Simulation summary

| compound | symmetry | case | theory | remark | result |
|---|---|---|---|---|---|
| pseudomorphic Rh overlayer on Mo(100) | - | - | r²SCAN+rVV10 | this method missed its lab check on wetting; the slab's magnetism may be an artefact | per-atom energy of deposited monolayer 1 relative to the unstrained bulk metal (negative if the film wets the substrate) -0.78 eV; difference in surface energy between the 1 ML-covered and clean substrate, film atoms referenced to the bulk metal -1.27 J/m^2; adsorption energy per atom of the first monolayer, free-atom reference (positive = exothermic) 6.57 eV; burial energy per atom of the first monolayer, below the substrate's top layer 1.27 eV |
| monoclinic HfO₂ | P2₁/c | point defect P_{O}, threefold O site, charge +5, P relaxed off the site, like an interstitial beside a vacancy, no free-carrier scattering, 1e20 defects/cm³, averaged over directions | r²SCAN + T-matrix and Boltzmann transport | this method missed its lab check on dopants that give free carriers; the defect's scattering is probably a little low; the host's anharmonic force constants fit less well than usual | lattice thermal conductivity (LTC) at T = 200 K 11.9 W/m-K; lattice thermal conductivity (LTC) at T = 400 K 7.06 W/m-K; lattice thermal conductivity (LTC) at T = 600 K 5.20 W/m-K |
| stack of nitrided SiO2 on 4H-SiC(11-20) | - | interface 2 | r2SCAN | one small model of the interface; the same calculation in HSE06 missed its lab check | valence band offset (VBM of 4H-SiC less that of amorphous SiO2) 2.16 eV; conduction band offset (CBM of amorphous SiO2 less that of 4H-SiC) 1.60 eV |
| filled skutterudite Os₄LaSb₁₂ | - | r2SCAN structure | HSE06 | - | average carrier speed at the Fermi level 3.11 ×10⁵ m/s |
| intermediate in the aqueous cleavage of the Si-N bond of Si(OH)3-NH2 (a cluster model of silicon nitride) by HCl | - | 3 further explicit waters, etchant at 1 mol/L, its parts already together, associative path; at this point: adduct | ωB97M-V/SMD//B3LYP-D4 | - | Wiberg bond index of the Si–N bond to the leaving group 0.49; intrinsic atomic orbital partial charge on the central silicon atom 1.79 e; IAO-derived partial atomic charge on the N being displaced -0.78 e; Wiberg index of the Si–Cl bond just formed 0.47 |
| oxygen vacancy with 2 incorporated hydrogen atoms near the interface of amorphous HfO₂ on amorphous InGa₃Zn₂O₈ | - | 2.5 Å into the amorphous InGa3Zn2O8 from interface 1 | HSE06 | one site in one model; not checked against measurements | binding energy of 2 H relative to free atoms (positive = bound), in charge state +1 before and after 4.77 eV; binding energy of 2 H relative to free atoms (positive = bound), in charge state 0 before and after 4.04 eV |
| the gas-phase dissociation InOBr → InBr + O | - | - | r²SCAN-D4//ωB97X-D3(BJ) | not checked against measurements | bond dissociation energy (BDE) at 0 K 2.42 eV |
| Mo | Im3̄m | point defect Nb_{Mo} | PBEsol + defect scattering theory | - | dilute-limit defect resistivity per at.% 0.245 μΩ cm per at.% |
| gas-phase reaction [ZnHI]2 → 2 ZnHI | - | - | r²SCAN-D4//PBE0-D3(BJ) | not checked against measurements | dissociation enthalpy at 298 K 65.9 kJ mol⁻¹ |
| C54 TiSi₂ | - | Pt_{Ti}–v_{Ti} pair, in the lowest form on its migration path | RPBE | a rival form or path lies close; not checked against measurements | relaxation volume ΔV_rel -5.5 Å^3 |
| free-standing (1̄11) slab of monoclinic (P21/c) HfO₂ with 6 cation layers | - | 2×1 cell, bare, doped with 1 Si for Hf per 87 Å² cell, dopants in the second cation layer | LDA on r²SCAN+rVV10 geometries | not checked against measurements | reaction energy for Si doping from alpha-cristobalite, expelling monoclinic-phase HfO₂ 1.796 eV per Si; doping-induced change in the vacuum level difference (dopant-side surface minus opposite surface) -0.05 eV |
| SiC | F4̄3m | recoiling C atom, bonded to 4 Si, 184-atom cell at 0 K, kicked along [0.17 -1 0.01], 48° from pointing at a bonded neighbour, on a line that passes 0.7 Å from the C atom 4.3 Å ahead, one trajectory after a recoil of 20.6 eV | r²SCAN molecular dynamics | - | kinetic energy of the primary knock-on atom at 2.51 fs 18.21 eV; kinetic energy of the primary knock-on atom at 3.17 fs 17.00 eV; kinetic energy of the primary knock-on atom at 5.3 fs 12.91 eV; kinetic energy of the primary knock-on atom at 7.76 fs 9.82 eV; kinetic energy of the primary knock-on atom at 10.54 fs 8.40 eV; kinetic energy of the primary knock-on atom at 16.77 fs 4.85 eV |
| reaction RhCp(CO)2* → RhCp(CO)* + CO* on Rh(111) | - | - | RPBE//rev-vdW-DF2 | this method puts whole depositions too far uphill | reaction energy relative to isolated adsorbed species, without coadsorbate interactions -0.03 eV |
| Al(CH₃)F(ads) → AlF(ads) + CH₃(ads) on Al₃Ti(110) with Al termination | - | - | r²SCAN+rVV10//rev-vdW-DF2 | the same calculation in rev-vdW-DF2 missed its lab check; the top lies below the separated reactants or products | reaction barrier measured from the adsorbed reactant 0.57 eV |
| indium gallium zinc oxide (InGaZnO₄) | P2/m | Si_{Ga}–Oᵢ pair, with its cations ordered, in its lowest form at each charge | HSE06 | the pair may not be bound; not checked against measurements | relaxation volume for q = +2, EF at the VBM 11.1 Å^3; relaxation volume at charge +2, Fermi level at the bottom of the conduction band 18.5 Å^3 |
| hydroxylated anatase TiO2(001), with 4.7 terminal OH per nm², after replacing 1.6 OH per nm² by Br | - | 1.28 nm² cell | r²SCAN+rVV10 | a rebuilt layer, which a real surface needn't reach; from a provisional projection | initial-state average ICOHP of the back bonds to O left unbroken, for surface Ti that gains 1 added Br neighbours -4.43 eV; average Ti-O back-bond ICOHP after surface modification (unbroken bonds, surface Ti with 1 added Br) -4.55 eV |
| BN | F4̄3m | point defect Ti_{B}, charge +1, no free-carrier scattering, 1e20 defects/cm³ | r²SCAN + T-matrix and Boltzmann transport | this method missed its lab check on dopants that give free carriers | average phonon-defect relaxation rate 1/τ at 3 THz, mass mismatch only 0.22 ns⁻¹; average phonon-defect relaxation rate 1/τ at 4 THz, mass mismatch only 0.82 ns⁻¹; average phonon-defect relaxation rate 1/τ at 6 THz, mass mismatch only 6.7 ns⁻¹; average phonon-defect relaxation rate 1/τ at 8 THz, mass mismatch only 50 ns⁻¹; average phonon-defect relaxation rate 1/τ at 12 THz, mass mismatch only 200 ns⁻¹; average phonon-defect relaxation rate 1/τ at 16 THz, mass mismatch only 73 ns⁻¹ |
| hcp Co | - | point defect Fe_{Co} | RPBE | this method missed its lab check | relaxation volume ΔV_rel 1.1 Å^3; strain derivative of the formation energy under tensile biaxial strain in the (001) plane -4 meV/%; ∂E_form/∂ε for [100] uniaxial loading with free lateral relaxation, tensile strain positive -1 meV/% |
| densified SiO₂ glass | - | one H2 molecule, at one cell's lowest site, centred 2.76 Å from the nearest atom of the undisturbed glass, closest contact H to O 2.47 Å | rev-vdW-DF2 on r²SCAN+rVV10 geometries | not checked against measurements; the glass is a bond-switching model | incorporation energy relative to the isolated gas species (negative if bound) -0.07 eV |
| Ti in place of one Si atom 6.1 Å below the Si-terminated CoSi2(111) surface | - | - | r²SCAN+rVV10 on rescaled rev-vdW-DF2 geometries | the same calculation in rev-vdW-DF2 missed its lab check on pure metals; the thin clean slab is slightly more stable with its upper planes slid | substitution energy of Ti for Si relative to bulk Ti and bulk Si -0.04 eV |
| MoH2Cp adsorbed on Si-terminated hexagonal MoSi2(10-11) | - | - | rev-vdW-DF2 | this method missed its lab check | formation energy w.r.t. Mo(s) + CH₄(g) + H₂(g) 3.56 eV |
| elementary step SiClOCH(CH₂N(CH₃)₂)(CH₃)* → SiOCH(CH₂N(CH₃)₂)(CH₃)* + Cl* on the nickel-terminated (100) surface of δ-Ni₂Si (lattice parameters b < a < c) | - | - | harmonic transition-state theory on optB88-vdW//rev-vdW-DF2 | the same calculation in rev-vdW-DF2 missed its lab check on barriers; the barrier may be far too high, as the path may not begin at the reactant's lowest pose | log10 of the forward rate constant in s⁻¹ at 200 °C 7.0; log10 of the forward rate constant in s⁻¹ at 300 °C 8.0; log10 of the forward rate constant in s⁻¹ at 400 °C 8.7; log₁₀(k_−1/s⁻¹), reverse step, per site with θ = 1 for each reacting adsorbate, T = 300 °C 9.6 |
| solid Zr(C12H26N2O2)(OiPr)2 (C12H26N2O2 has SMILES CN(CCN(C)CC(C)(C)[O-])CC(C)(C)[O-]) | - | molecular crystal, space group P-1, 2 formula units per primitive cell, hypothetical packing copied from the Ti analogue | rev-vdW-DF2 | this method missed its lab check on differences between like compounds; this functional's sublimation energies depend on the pseudopotentials | sublimation energy excluding zero-point and thermal contributions 121.4 kJ mol⁻¹; ΔH_sub(298 K) estimated as ΔE_static − 2RT 116.4 kJ mol⁻¹; energy required to separate the crystal into isolated molecules frozen at their crystal geometry 128.4 kJ mol⁻¹; conformational energy change from the in-crystal to the relaxed gas-phase geometry -7.0 kJ mol⁻¹ |
| disordered RuO2 layer on Ru(0001), with 3.8 OH per nm² (a model of ruthenium's native oxide) | - | tetrakis(dimethylamido)hafnium adsorbed on a full inhibitor layer of aniline (bound by aniline + OH* → C6H6N* + H2O; 3.8 per nm²), less one molecule per cell,, 1.57 nm² cell | r²SCAN+rVV10 | one patch of a glass that a learned potential made | nearest-neighbor distance from the molecule's Hf to inhibitor H 3.11 Å; height of the precursor Hf atom above the topmost heavy atom of the undisturbed layer -0.2 Å; q_Bader of the adsorbed molecule 0.13 e |